4H-silicon carbide, nearest-neighbor F_C–V_C pair, C(k) and C(k) sites, total magnetization 0 μ_B (q = +1) and 1 μ_B (q = 0), metastable structure at q = +1 / HSE06 (remark: one vibration describes it poorly; such barriers missed their lab check, and real ones can be far lower) / Marcus hole-capture barrier, q = 0 0.91 eV